{"compound": "gas-phase reaction SiCl3(CH2CH2CH3) + cyclo[CH2SiH2CH2SiH2] → SiCl2(CH2CH2CH3)(CH2SiH2CH2SiH2Cl)", "system": "second reactant: a molecular model of a carbosilane ring of two Si; surface modeled: a low-k organosilicate", "method": "r2SCAN-D4//ωB97X-D3(BJ)", "remark": "not checked against measurements", "reaction enthalpy at 298 K [kJ/mol]": -101.3}
{"compound": "gas-phase silylation Rh(acac)3 + SiH4 → Rh(SiH3)(acac)2 + Hacac", "system": "Hacac: acetylacetone (enol), acac: acetylacetonate", "method": "PW6B95-D3(BJ)//ωB97X-D3(BJ)", "remark": "not checked against measurements", "reaction enthalpy at 298 K [kJ/mol]": -10.0}
{"compound": "gas-phase reaction B(vinyl)Cl2 → BHCl2 + C2H2", "method": "PBE0-D3(BJ)", "remark": "not checked against measurements", "reaction enthalpy at 298 K [kJ/mol]": 226.3, "reaction entropy at 298 K and 1 bar [J/(mol K)]": 141}
{"compound": "the gas-phase reaction ZnH(NH2) → Zn + NH3", "method": "PBE0-D3(BJ)", "remark": "not checked against measurements", "reaction enthalpy at 298 K [kJ/mol]": 0.8, "reaction entropy at 298 K and 1 bar [J/(mol K)]": 93}
{"compound": "gas-phase reaction Al(CH3CH(CH3)O)(CH3)2 + Si(OCH3)(OSiH3)3 → Al(CH3CH(CH3)O)(CH3O)(CH3) + Si(CH3)(OSiH3)3", "system": "second reactant: a molecular model of a methoxy group; surface modeled: silica", "method": "CCSD(T)//ωB97X-D3(BJ)", "remark": "not checked against measurements", "reaction enthalpy at 298 K [kJ/mol]": -24.3}
{"compound": "gas-phase reaction AsH2(NiPr2) → AsH3 + iPrN=CMe2", "method": "ωB97M(2)//PBE0-D3(BJ)", "remark": "not checked against measurements", "reaction enthalpy at 298 K [kJ/mol]": 30.2}
{"compound": "gas-phase reaction RuCp2 + H2 → RuCpH + CpH", "method": "r2SCAN-D4//PBE0-D3(BJ)", "remark": "not checked against measurements", "reaction enthalpy at 298 K [kJ/mol]": 358.8}
{"compound": "gas-phase reaction RuCl2(CO)3 → RuCl(CO)3 + Cl", "method": "ωB97M-V//PBE0-D3(BJ) in PySCF", "remark": "not checked against measurements", "reaction enthalpy at 298 K [kJ/mol]": 284.1}
{"compound": "gas-phase reaction HfCl4 + Si(NH2)3 → HfCl3 + SiCl(NH2)3", "system": "second reactant: a molecular model of a K centre, which is a threefold Si with an unpaired electron; surface modeled: silicon nitride", "method": "CCSD(T)//ωB97X-D3(BJ)", "remark": "not checked against measurements; the pair has a much lower bound form, so the molecule may stay on the site instead; strong spin-orbit coupling is left out", "reaction enthalpy at 298 K [kJ/mol]": -0.6}
{"compound": "gas-phase reaction cyclo[C(CH3)(SiI3)CHCHCHCH] → cyclo[CHCHCHCHCI(CH3)] + SiI2", "method": "RPBE//PBE0-D3(BJ)", "remark": "not checked against measurements", "reaction enthalpy at 298 K [kJ/mol]": 199.6}
{"compound": "silyl-transfer reaction Ti(CH3)Cl3 + Si2H6 → Ti(SiH3)Cl3 + SiH3CH3 in the gas phase", "method": "ωB97M-V//ωB97X-D3(BJ)", "remark": "not checked against measurements", "reaction enthalpy at 298 K [kJ/mol]": -2.9, "Gibbs energy of reaction at 100 °C and 1 bar [kJ/mol]": -2.6, "Gibbs energy of reaction at 200 °C and 1 bar [kJ/mol]": -1.7, "Gibbs energy of reaction at 300 °C and 1 bar [kJ/mol]": -0.6, "Gibbs energy of reaction at 400 °C and 1 bar [kJ/mol]": 0.7}
{"compound": "gas-phase reaction BHCl2 → BCl2 + H", "method": "ωB97M(2)//PBE0-D3(BJ)", "remark": "not checked against measurements", "reaction enthalpy at 298 K [kJ/mol]": 440.5}